With r2SCAN+rVV10, we obtain for P63/mmc AuSn(10-11) on F-43m InP(110) a shortest distance across of 2.56 Å and an interface dipole of -0.28 eV.